{"formula": "RhLuH6", "sg": "R-3m, no. 166", "xc": "DFT-LDA", "orientationally averaged effective hole mass (harmonic average) [m_0]": 0.179}
{"formula": "HgBaKAs", "sg": "F-43m, no. 216", "xc": "DFT (PBEsol)", "orientationally averaged effective hole mass (harmonic average) [m_0]": 0.392, "Hill shear modulus [GPa]": 17.45, "polycrystalline Young's modulus (Hill) [GPa]": 43.79, "second-order elastic constant C11 [GPa]": 49.42, "second-order elastic constant C12 [GPa]": 19.94}
{"formula": "ZnBeI2Br2", "sg": "C2, no. 5", "xc": "rVV10", "remark": "doubtful", "orientationally averaged effective hole mass (harmonic average) [m_0]": 1.139}
{"formula": "SnLi2Cs2O4", "sg": "C2/m, no. 12", "xc": "PBEsol+D3(BJ)", "orientationally averaged effective hole mass (harmonic average) [m_0]": 1.706}